We ran RPBE//r2SCAN+rVV10 on the reaction Al* + 3 F* + 3 H2(g) → Al vacancy + AlH3(g) + 3 HF(g) at a top Al atom (originally bonded to 4 F and 2 O) on a-AlOF (in a rebuilt form of the surface, 1.39 nm² cell) (remark: r2SCAN+rVV10 missed its lab check on which materials etch; one site of one small amorphous model) and found that its net reaction energy per atom removed is 7.84 eV.
We ran ωB97M-V//r2SCAN+rVV10 on the reaction Zr* + 4 F* + 4 SiCl4(g) → Zr vacancy + ZrCl4(g) + 4 SiFCl3(g) at a top Zr atom (originally bonded to 6 F) on beta-ZrF$_4$ (100) (1.54 nm² cell) (remark: r2SCAN+rVV10 missed its lab check on which materials etch) and found that its net reaction energy per atom removed is 2.28 eV.